{"compound": "Pd2Ni3", "space_group": "C2/m", "method": "PBE", "min. internuclear distance [Å]": 2.522}